DFT results

- third transition state in the aqueous cleavage of the Si-Si bond of SiH2-Si on an edge of a ten-atom cage cut from silicon and capped with H, as on a (100) face (a cluster model of silicon) by OH⁻, 3 further explicit waters, etchant at 1 mol/L, associative path; at this point: H transfer: ωB97M-V/SMD//B3LYP-D4 IAO net charge q(Si) of the central atom 0.88 e, net atomic charge of the leaving Si from IAO population analysis -0.17 e
- Y in place of Hf at the 180° domain wall on (100) in polar orthorhombic (Pca21) HfO2, with the tetragonal pattern kept and the polar layers in register, charge -1, defect at (0, 0, 0) of the non-polar parent's cell, one defect per 51 Å² of wall, wall moving with oxygen staying in its cation tetrahedron: r²SCAN+rVV10 (remark: not checked against measurements; the fixed cell favours places midway through a step; depends on the cell's width; uncorrected for its images' field, which can attract the wall) migration barrier for the domain-wall step through the defect, easier direction 0.054 eV, domain-wall step barrier through the defect, harder direction 0.055 eV, largest overall uphill energy for the domain wall to get past the defect, easier of the two directions 0.386 eV, overall energy barrier for the domain wall to pass the defect, harder direction 0.390 eV
- the gas-phase reaction PH2Ph → PH + C6H6: ωB97M-V//PBE0-D3(BJ) (remark: not checked against measurements; a structure keeps a stray imaginary mode) reaction enthalpy ΔH_r at T = 298 K 202.1 kJ mol⁻¹, G(products) − G(reactants) at 298 K and 1 bar 166 kJ mol⁻¹, G(products) − G(reactants) at 500 K and 1 bar 141 kJ mol⁻¹, G(products) − G(reactants) at 700 K and 1 bar 117 kJ mol⁻¹
- GaN (gallium nitride), (F_{i}–P_{N}) defect complex, ground-state configuration in each charge state: HSE06 hybrid DFT (remark: not checked against measurements) ΔE_f (q = +3, E_F = E_VBM) at a hydrostatic volume change ΔV/V_0 = -1.5% 491 meV, ΔE_f (q = +3, E_F = E_VBM) at a hydrostatic volume change ΔV/V_0 = +1.5% -484 meV, E_form(ε_biax = -2%) − E_form(ε_biax = 0), (001) plane, q = +3, E_F = E_V 1357 meV, E_form(ε_biax = +2%) − E_form(ε_biax = 0), (001) plane, q = +3, E_F = E_V -905 meV, formation enthalpy change of the defect in charge state +3 with uniaxial loading along [100] to -1% strain, preferred orientation, Fermi energy at the valence-band edge 299 meV, formation enthalpy change of the defect in charge state +3 with uniaxial loading along [100] to +1% strain, preferred orientation, Fermi energy at the valence-band edge -206 meV
- isolated slab with 8 metal-atom layers built from bulk P21/c Hf0.5Zr0.5O2 in the (110) orientation, hafnium planes alternating with zirconium planes, each surface having 1 oxygen atom(s) per 38 Å² cell replaced with 2 fluorine atoms apiece: r²SCAN+rVV10 (remark: not checked against measurements) relative change in interlayer spacing from the bulk value for cation layers 1 and 2 (layer 1 at the face with the higher vacuum level) -7.0 %, relative change in interlayer spacing from the bulk value for cation layers 2 and 3 (layer 1 at the face with the higher vacuum level) 3.0 %, relative change in interlayer spacing from the bulk value for cation layers 3 and 4 (layer 1 at the face with the higher vacuum level) -1.7 %, relative change in interlayer spacing from the bulk value for cation layers 4 and 5 (layer 1 at the face with the higher vacuum level) 1.1 %, relative change in interlayer spacing from the bulk value for cation layers 5 and 6 (layer 1 at the face with the higher vacuum level) -1.7 %, relative change in interlayer spacing from the bulk value for cation layers 6 and 7 (layer 1 at the face with the higher vacuum level) 2.8 %
- amorphous-phase InGaZnO4, Zn atom (bonded to 5 O; 3.94 Å from the defect) at an O vacancy (charge 0; the missing O was bonded to 2 In and 1 Zn; nearest metals In at 1.8 Å, In at 1.8 Å, Zn at 2.9 Å, Zn at 3.4 Å and Ga at 3.6 Å): r2SCAN meta-GGA (remark: such values missed their lab check; a learned potential made the glass) ⁶⁷Zn quadrupolar coupling constant C_Q -18.4 MHz, quadrupolar asymmetry parameter η_Q 0.77
- isolated neutral O–Xe diatomic system, spin-polarized (unrestricted), lowest state found: scalar-relativistic r²SCAN number of spin-up minus spin-down electrons with the atoms 1.1 Å apart 0.00, number of spin-up minus spin-down electrons with the atoms 1.2 Å apart 0.00, number of spin-up minus spin-down electrons with the atoms 1.3 Å apart 0.00, number of spin-up minus spin-down electrons with the atoms 1.4 Å apart 0.00, number of spin-up minus spin-down electrons with the atoms 1.5 Å apart 0.00, number of spin-up minus spin-down electrons with the atoms 1.6 Å apart 0.00
- amorphous In-Ga-Zn oxide (In:Ga:Zn = 1:3:2), O atom (of a hydroxyl; neighbours Zn at 2.03 Å (which has 5 O), In at 2.11 Å (6 O), Zn at 2.23 Å (6 O); H at 0.967 Å; 0.97 Å from the defect) at interstitial H (charge +1; as a hydroxyl; nearest metals Zn at 2.4 Å, In at 2.4 Å, Zn at 2.5 Å, Zn at 2.7 Å and Zn at 2.7 Å), 1 eV broadening, energy scale calibrated to ZnO's measured peak: LAK with a full core hole on r²SCAN geometries (remark: such values missed their lab check; a learned potential made the glass) O K-edge absorption onset at a cross section of 0.25 Mb 533.28 eV, O K-edge XAS intensity-weighted average energy (IWAE, 528–548 eV) 539.23 eV, O K-edge XANES peak energy (peak 1 of 3) 535.0 eV, O K-edge photoabsorption peak location (no. 2 of 3) 537.3 eV, E_peak (O K-edge absorption, peak 3 of 3) 541.1 eV
- zincblende Ge0.5Si0.5, W_{Si} defect, ordered supercell, q = 0, 2 unpaired spins, defect density 1e20 cm⁻³: r²SCAN + T-matrix and Boltzmann transport (remark: this method missed its lab check; leaves out scattering by the defect's spin or reorientation; the real, disordered material conducts heat much less well) reduction in lattice thermal conductivity at 300 K 72 %, Δ(1/κ) at 300 K 20 m K/kW
- gaseous In(NH2)3, name: triamidoindium: binary-encounter-Bethe (BEB) theory on Hartree-Fock orbitals with an ωB97M-V threshold (remark: not checked against measurements) electron-impact ionization rate constant (Maxwellian EEDF, T_e = 2 eV) 4.3e-16 m³/s, electron-impact ionization rate constant (Maxwellian EEDF, T_e = 3 eV) 3e-15 m³/s, electron-impact ionization rate constant (Maxwellian EEDF, T_e = 5 eV) 1.7e-14 m³/s, electron-impact ionization rate constant (Maxwellian EEDF, T_e = 10 eV) 8.3e-14 m³/s
- 3R-indium monoselenide, H_{i} defect, best-case growth conditions for incorporation, μ_H = -0.71 eV with the elemental standard state as zero: r²SCAN+rVV10 with HSE06 band edges (remark: a lower state may be missing; not checked against measurements) formation energy at the VBM for charge state +1 1.07 eV, formation energy at the VBM for charge state 0 2.19 eV, formation energy at the VBM for charge state -1 2.55 eV, defect formation energy at mid-gap 1.65 eV
- the gas-phase reaction MgCp2 + HF → MgCpF + CpH: ωB97M(2)//PBE0-D3(BJ) (remark: not checked against measurements; the reactants first form a complex; the barrier from the reactants' complex may be much higher) enthalpy of activation at 298 K (one step, relative to separated reactants) -19.6 kJ mol⁻¹
- OH-terminated amorphous Al2O3 (7.2 OH nm⁻²), MoO2Cl2 adsorbed on a full inhibitor layer of 1,2,4-triazole (bound by triazole + OH* → C2H2N3* + H2O; 2.7 per nm²), surface cell area 1.11 nm², p = 10 Pa: transition-state theory on rev-vdW-DF2//r²SCAN+rVV10 (remark: not checked against measurements; one patch of a glass that a learned potential made; the slab has a lower form; with estimated vibrations) log10 θ_mol,eq (fractional, non-reactive) at 400 °C -5.7
- acid dissociation [La(OH)2(H2O)6]⁺ ⇌ [La(OH)3(H2O)5] + H⁺ in water: PBE0-D3(BJ)/SMD//B3LYP-D4 with 12 explicit outer waters (remark: the same calculation in ωB97M-V/SMD missed its lab check; the method's mean absolute error on like measurements is 2.2 log units) acidity constant pK_a at 25 °C 10.8
- Cl-doped In2O3 (Ia-3, 9.5×10²⁰ cm⁻³, 2.08% of O sites substituted), periodic dopants in the neutral charge state, lattice vectors of the r2SCAN-relaxed undoped host, spin-orbit effects omitted: r2SCAN meta-GGA (remark: not checked against measurements) height of the Fermi level above the conduction band bottom 1.197 eV
- hydroxylated (001) surface of monoclinic HfO2, bearing 7.6 bridging OH groups per square nanometre, reaction O-H* + (O)2Hf(NEtMe)2* → (O)3Hf(NEtMe)* + HNEtMe (later ligand exchange; following O-H* + Hf(NEtMe)4 → O-Hf(NEtMe)3* + HNEtMe and then O-H* + O-Hf(NEtMe)3* → (O)2Hf(NEtMe)2* + HNEtMe; the grafted Hf is bonded to three O of the surface), lateral cell area of 1.06 nm²: r²SCAN+rVV10 (remark: not checked against measurements) reaction energy including product desorption, at the best site found 0.81 eV
- Ir4YB4 (space group P42/n, No. 86), at the r2SCAN equilibrium geometry: LAK + Boltzmann transport with a constant relaxation time (remark: the same calculation in r2SCAN missed its lab check on Hall coefficients for a constant mean free path; so anisotropic that a polycrystal's value can lie far from the mean) ordinary R_H (B ∥ a, B → 0, 295 K) 6.03 ×10⁻¹⁰ m³/C, 295 K low-field ordinary Hall coefficient (B along c, electrons negative, holes positive) -5.59 ×10⁻¹⁰ m³/C, ordinary Hall coefficient R_0 in the weak-field limit at 295 K, averaged over directions (negative for electron-like carriers) 2.15 ×10⁻¹⁰ m³/C
- amorphous In-Ga-Zn oxide (In:Ga:Zn = 1:3:6), Zn atom (bonded to 4 O; 3.41 Å from the defect) at an O vacancy holding one H (charge -1; as H on metal; the missing O was bonded to 1 Ga and 2 Zn; nearest metals Ga at 1.5 Å, Zn at 1.7 Å, Zn at 1.8 Å, Zn at 2.7 Å and Ga at 3.3 Å): r2SCAN meta-GGA (remark: not checked against measurements; a learned potential made the glass; metals trap two of the electrons, and in HSE06 such forms are almost never as stable as charge +1; without the cell's charged background, about 0.2 eV higher per unit of positive charge; with the core hole its sign may differ) initial-state contribution to the Zn 1s binding energy shift from the average over Zn atoms in the defect-free film 0.60 eV, initial-state chemical shift of the Zn 1s XPS binding energy from the same atom's defect-free value 0.14 eV
- rocksalt-structured MgO/BeO superlattice with (110) interfaces, alternating 7 and 1 cation planes, zero stress: DFT-LDA (remark: not checked against measurements) energy with respect to 0.875 rock-salt MgO + 0.125 wurtzite BeO 133.0 meV per formula unit
- planar-constrained hexagonal h-GaN with 33.3% of the cations replaced by Sc, wz (0001) in-plane lattice, ε_∥ = +3%, 1 SQS, Ga32Sc16N48: DFT-LDA (remark: not checked against measurements) a-axis length 3.368 Å, lattice parameter c 4.575 Å
- SiCl4 as a crystalline solid, molecular crystal, space group P21/c, Z = 4 in the primitive cell, hypothetical structure based on the Ge analogue: PBE0-D4//rev-vdW-DF2 (remark: the same calculation in rev-vdW-DF2 missed its lab check on differences between like compounds) sublimation energy excluding zero-point and thermal contributions 53.2 kJ mol⁻¹, Δ_subH at 298 K 48.3 kJ mol⁻¹, D4 contribution to ΔE_sub (static) 62.1 kJ mol⁻¹
- aqueous cleavage of the Si-H bond of Si(BH3⁻)(SiH3)(OH)-H (a cluster model of silicon with boron) by F⁻, 3 additional explicit water molecules, 1 M etchant, associative pathway, not the lowest path found: LC-ωPBE-D3(BJ)/SMD//B3LYP-D4 (remark: this method missed its lab check; continuum solvation is poor at so high a charge) free energy of activation ΔG_act (25 °C, max. rise from reactants or any prior minimum) 117.9 kJ mol⁻¹
- the aqueous cleavage of the Si-Si bond of Si(SiH3)2F-SiH3 (a cluster model of silicon) by HF2⁻, 3 further explicit waters, etchant at 1 mol/L, associative path: ωB97M-V/C-PCM//B3LYP-D4 (remark: this method missed its lab check; the change with temperature is unreliable; B3LYP-D4 and ωB97M-V disagree, so the saddle may be misplaced) base-10 logarithm of the per-bond Eyring rate in s⁻¹ at 80 °C and an etchant concentration of 1 mol L⁻¹ 0.0
- gas-phase dissociation CoCl2(SMe2)⁺ → CoCl(SMe2) + Cl⁺: ωB97M-V//ωB97X-D3(BJ) (remark: not checked against measurements; a ground state's spin is unsure) ΔE_diss(0 K) 7.51 eV
- thermal-mode ALD of CoSi2, step 1 Co(CO)3(NO), step 2 SiH3CH3, on the Si-terminated CoSi2(111) growth surface, doses: 10 Pa for 2 s then 100 Pa for 10 s, with 5 s purges: a mean-field microkinetic model on rev-vdW-DF2 (worse than guessing on published processes) (remark: this model missed its lab check; the model has no sink for the precursor's carbon, so any that stays limits growth; saturation is unsure, as dense layers rebuild the surface; no growth of CoSi2, with solid SiO2 favoured; that may be false, as this functional puts deposition too far uphill) net growth per cycle (GPC) of Co at 100 °C 0.00 atoms/nm², net growth per cycle (GPC) of Si at 100 °C 0.00 atoms/nm²
- RuAl (ruthenium aluminide) (space group Pm-3m, No. 221), self-supporting film (orientation (111), thickness 0.78 nm), 9-atomic-layer slab, Al termination on both surfaces, ordered N overlayer adsorbed on the upper one at a coverage of 6.5 atoms/nm², 300 K, current ∥ [10-1]: r2SCAN meta-GGA (remark: not checked against measurements; the adsorbed layer is unstable against desorbing as molecules) ballistic-limit G/W 4.53 G₀/nm, Sharvin conductance per unit area 0.453 ×10¹⁵ S/m², ballistic conductance per unit area relative to bulk 0.333, CRTA conductivity divided by the bulk value at identical τ 0.163, ballistic conductance relative to the clean film along the same crystal direction 0.915
- gaseous WPhCl5, name: pentachloro(phenyl)tungsten: ωB97X-D3(BJ) zero-point energy 2.673 eV
- stack of α-In2Se3-type In2S3 (fourfold side down), α-In2Se3-type In2S3 (fourfold side down) and α-In2Se3-type In2S3 (fourfold side up) (bottom to top) in AbBcA BaAcB AcBbA stacking, atomic planes listed from the bottom, A/B/C for anions and a/b/c for cations: rev-vdW-DF2 (remark: not checked against measurements; rough, as the gap is nearly or fully closed) interlayer binding energy per van der Waals gap 16.78 meV/Å², electrostatic potential jump from the vacuum below to the vacuum above -1017.4 mV, vertical electric polarisation P_2D (upwards taken as positive) -9.008 pC/m
- Ba:HfO2 in the antipolar Pbca phase, 3.12 cation% Ba, with compensating V_O on 1.56% of O sites, polar-phase (111) in-plane lattice, ε_∥ = 0%, this phase in its lowest-energy epitaxial orientation, single quasirandom Hf31BaO63 supercell: r²SCAN+rVV10 (remark: not checked against measurements) ΔE relative to the polar Pca2_1 film -19.1 meV per formula unit
- clean Si(001)-2×1, with one Sn atom in the nearest like top site that isn't bonded to the site, reaction SiH3CH3(g) → SiH2CH3* + H* (dissociative adsorption) at the two atoms of one dimer (bare Si and bare Si), 2.36 nm² cell: r²SCAN+rVV10 ZPE shift of the forward reaction barrier, from the adsorbed state -0.01 eV, zero-point correction to E_TS, with the separated reactants as the zero of energy 0.01 eV, change in the pre-reaction adsorption energy on including ZPE 0.02 eV, ZPE(product) − ZPE(separated reactants) 0.04 eV
- the aqueous cleavage of the Ti-N bond of Ti(OH)3-NHTi(OH)3 (a cluster model of the oxidised surface of a nitride of Ti) by HCl, 3 further explicit waters, etchant at 1 mol/L, its parts already together, a path on which the metal first binds the new group: ωB97M-V/C-PCM//B3LYP-D4 (remark: this method missed its lab check; the metal has fewer neighbors than in many solids, so may react far more easily than its film; the metal may hold too few waters; ωB97M-V's barriers on metals are below measured ones; forms with a further bridge, which can be much lower, were left out) free energy of activation ΔG_act (25 °C, max. rise from reactants or any prior minimum) 0.0 kJ mol⁻¹, per-bond log10 TST rate (rate in s⁻¹) for 1 M preassociated etchant at T = 25 °C 12.8
- wurtzite AlN(0001) thin-film capacitor with its top and bottom Mo(111) electrodes shorted together, single-domain film of 8 cation layers, sharp interfaces, bcc Mo electrodes strained to the film lattice: r²SCAN+rVV10 (remark: this method missed its lab check; an electrode reconstructed; includes any change in the interface's bonding) electron barrier with polarization pointing away from the electrode minus that with it pointing toward the electrode 0.03 eV, change in electron barrier height on polarisation reversal (away from the electrode minus towards it, rescaled to a thick film) 0.03 eV, effective screening length of the electrodes 0.001 Å